First-principles data

SiCl adsorbed on Si-terminated tetragonal MoSi2(112)
functional: r2SCAN+rVV10//rev-vdW-DF2
remark: the same calculation in rev-vdW-DF2 missed its lab check; the surface itself rearranges
E_form (ref. SiH4(g), HCl(g), H2(g)): -1.13 eV

molybdenum (space group Im-3m, no. 229), native Mo interstitial (Mo_i), Mo-Mo split interstitial at an Mo site, axis close to ⟨22-1⟩
functional: r²SCAN
remark: not checked against measurements
formation energy E_f: 7.74 eV

CCC adsorbed on the Rh(211) surface
functional: rev-vdW-DF2
remark: this method missed its lab check
formation energy with CH4(g) and H2(g) as reference states: 4.35 eV

V_O near the interface of orthorhombic Hf0.5Zr0.5O2 with its (100) face on amorphous SiO2, 4.4 Å into the amorphous SiO2 from interface 1, at a site bonded to 2 Si, Fermi level at the VBM of orthorhombic Hf0.5Zr0.5O2, against O2 molecules
functional: HISS
remark: one site in one model; not converged with the cell's size; not checked against measurements
E_f (q = +2): -3.56 eV

Co(CO)2(NO) on the Co/Si-terminated (100) surface of CoSi
functional: rev-vdW-DF2
remark: this method missed its lab check; some starts fell apart, so it may be short-lived
reaction energy of formation from solid cobalt and the gases CH4, H2O, NH3 and H2: 3.97 eV

atomic H adsorbed on Ni/Si-terminated NiSi(111) precovered with 10.4 O per nm², 1.16 nm² cell
functional: rev-vdW-DF2
remark: this method missed its lab check on clean surfaces; the surface itself rearranges; the layer rearranges into a lower form than its reference; the layer has a lower arrangement that the search missed; the search may have missed a lower arrangement of the layer; may include a further rebuilding of the surface
formation energy referenced to gas-phase H2: -0.31 eV
adsorption energy relative to that on the clean surface (positive = destabilized): 0.30 eV

CHC adsorbed on the Ru(10-11) surface
functional: RPBE//rev-vdW-DF2
remark: the same calculation in rev-vdW-DF2 missed its lab check
formation energy with CH4(g) and H2(g) as reference states: 2.25 eV

oxygen interstitial (O_i) in amorphous In-Zn oxide with In:Zn = 2:1, at a site where it rests at charge 0 as a peroxide ion, with O bonded to In at 2.22 Å, In at 2.25 Å, and O bonded to In at 2.22 Å, In at 2.31 Å, Zn at 2.40 Å, Fermi level at the conduction band minimum, against ½O2
functional: HISS
remark: a learned potential made the glass; not checked against measurements, and a related check on crystals missed; a single hole may be bound too weakly; one site in one model
E_f (q = -1): 0.07 eV

fluorine interstitial (F_i) in amorphous Ga-Zn oxide with Ga:Zn = 1:5, site where it relaxes to a fluoride ion in the -1 charge state, d(F–Zn) = 2.02, 2.04, 2.37 Å, E_F = E_C, μ_F = ½E(F2)
functional: r²SCAN
remark: a learned potential made the glass; not checked against measurements; one site in one model; includes a lasting rearrangement of the glass
E_f (q = -1): -3.34 eV

CCHCHC adsorbed on the W(110) surface
functional: r2SCAN+rVV10//rev-vdW-DF2
remark: the same calculation in rev-vdW-DF2 missed its lab check
formation energy with CH4(g) and H2(g) as reference states: 2.81 eV

CCHCHCC on the Al/Ni-terminated (110) surface of NiAl
functional: r2SCAN+rVV10//rev-vdW-DF2
remark: the same calculation in rev-vdW-DF2 missed its lab check
formation energy with CH4(g) and H2(g) as reference states: 8.07 eV

N on O's site in amorphous InGaZnO4 (cooled at 270 K/ps), at an O site originally bonded to Ga at 1.84 Å, Zn at 1.98 Å, Zn at 2.15 Å, In at 2.20 Å, Fermi level at the conduction band minimum, against ½N2 and ½O2
functional: HSE06
remark: a learned potential made the glass; not checked against measurements, and a related check on crystals missed; a single hole may be bound too weakly; one site in one model
E_f (q = 0): 4.73 eV

interstitial fluorine in amorphous indium gallium zinc oxide (In:Ga:Zn = 2:2:1), fluoride site at q = -1, bond lengths F–Zn 1.96 Å and F–In 2.10 Å, E_F at the CBM, referenced to ½F2
functional: r²SCAN
remark: a learned potential made the glass; not checked against measurements; one site in one model
E_f (q = -1): -3.27 eV

EtCp adsorbed on Ir(111)
functional: rev-vdW-DF2
remark: this method missed its lab check
formation energy with CH4(g) and H2(g) as reference states: 4.65 eV

interstitial oxygen in amorphous indium gallium zinc oxide (In:Ga:Zn = 2:3:1), site that forms a peroxide in charge state 0, with one O bonded to Ga at 1.97 Å and In at 2.33 and 2.58 Å and the other to In at 2.29 and 2.43 Å, E_F at the CBM, referenced to ½O2
functional: HISS
remark: a learned potential made the glass; not checked against measurements, and a related check on crystals missed; a single hole may be bound too weakly; one site in one model
E_f (q = -1): -0.45 eV

Ti(HN(CH3)2)(NH2)Cp adsorbed on N/Ti-terminated TiN(100)
functional: rev-vdW-DF2
remark: this method missed its lab check
ΔE_f [Ti(s), CH4(g), NH3(g), H2(g) reference]: 4.45 eV

CCN on the Al-terminated (100) surface of RuAl
functional: r2SCAN+rVV10//rev-vdW-DF2
remark: the same calculation in rev-vdW-DF2 missed its lab check
E_form (ref. CH4(g), NH3(g), H2(g)): 4.31 eV

one added water molecule (whole or as two hydroxyls) in amorphous Ga-Zn oxide (Ga:Zn = 1:1), at a site beside a void where it rests at charge 0 as two hydroxyls, with O bonded to Zn at 1.93 Å, Zn at 2.00 Å, Zn at 2.10 Å, and O bonded to Zn at 1.90 Å, Fermi level at the conduction band minimum, against water vapour
functional: r²SCAN
remark: a learned potential made the glass; not checked against measurements, and a related check on crystals missed; without dispersion; one site in one model
E_f (q = 0): -0.74 eV

cyclo[CCHCHCHCHCH] adsorbed on Pt(111)
functional: optB88-vdW//rev-vdW-DF2
remark: the same calculation in rev-vdW-DF2 missed its lab check
formation energy with CH4(g) and H2(g) as reference states: 5.84 eV

F dopant at the O site of amorphous In-Ga-O with cation ratio In:Ga = 3:1, O site originally coordinated by two Ga (1.81, 1.99 Å) and one In (2.10 Å), Fermi level at the CBM, referenced to ½F2 and ½O2
functional: HSE06 (relaxed in HSE06)
remark: a learned potential made the glass; not checked against measurements; one site in one model
E_f (q = +1): -1.02 eV

near-interface oxygen vacancy in a-SiO2/a-InGaZnO4, structural model 2, 5.2 Å from interface 1 in a-InGaZnO4, coordinated by 1 Ga, 1 In and 2 Zn, E_F at the a-InGaZnO4 VBM, chemical potential referenced to O2 molecules
functional: HSE06
remark: one site in one model; not checked against measurements
E_f (q = 0): 3.58 eV

Si(CH3)2(N(C(CH3)(NCH3))(CH3)) adsorbed on the (111) surface of nickel
functional: r2SCAN+rVV10//rev-vdW-DF2
remark: the same calculation in rev-vdW-DF2 missed its lab check
formation energy relative to CH4(g), NH3(g), SiH4(g) and H2(g): 2.75 eV

AlI4 adsorbed on Al-terminated θ-CuAl2(001)
functional: RPBE//rev-vdW-DF2
remark: the same calculation in rev-vdW-DF2 missed its lab check; an adsorbate has partly split; some starts fell apart, so it may be short-lived
formation energy E_f with respect to solid aluminum and gaseous HI and H2: -5.02 eV

interstitial chlorine in amorphous indium gallium zinc oxide (In:Ga:Zn = 2:1:1), at a site where it rests at charge -1 as a chloride ion, with Cl bonded to Zn at 2.31 Å, In at 2.71 Å, In at 2.88 Å, In at 2.98 Å, Fermi level at the conduction band minimum, against ½Cl2
functional: HSE06
remark: a learned potential made the glass; not checked against measurements; one site in one model
E_f (q = -1): -1.41 eV

CH3C(O)CC(CH3)O on the Al/Rh-terminated (110) surface of RhAl
functional: rev-vdW-DF2
remark: this method missed its lab check
E_form (ref. CH4(g), H2O(g), H2(g)): 4.33 eV

SiOCH(CH2N(CH3)2)(CH3) adsorbed on Cu(111)
functional: r2SCAN+rVV10//rev-vdW-DF2
remark: the same calculation in rev-vdW-DF2 missed its lab check
formation energy against CH4(g), NH3(g), H2O(g), SiH4(g) and H2(g): 3.48 eV

one N atom replacing one O atom in amorphous In-Ga-Zn oxide (In:Ga:Zn atomic ratio 1:2:1), on a threefold O site with Ga neighbors at 1.88, 1.93 and 1.98 Å in the pristine host, Fermi energy at the conduction band edge, with respect to ½N2 and ½O2
functional: HSE06 (relaxed in HSE06)
remark: a learned potential made the glass; not checked against measurements, and a related check on crystals missed; one site in one model; includes a lasting rearrangement of the glass
E_f (q = -1): 3.42 eV